[DD-PBE0 on HSE06 geometries] rutile SnO2 in No. 136, Hg_{Sn}, charge -1, spin 1/2, about C2h symmetry, nucleus: Sn with 6 O at 2.03 to 2.08 Å, 3.72 Å from the atom with the most spin, mean of 2 alike (remark: rough, as it's sensitive to the k-mesh; the isotropic part lacks core polarization): a_iso(¹¹⁹Sn) = 48.2 MHz, anisotropic part (A∥ − a)/2 of the ¹¹⁹Sn hyperfine interaction = -3.17 MHz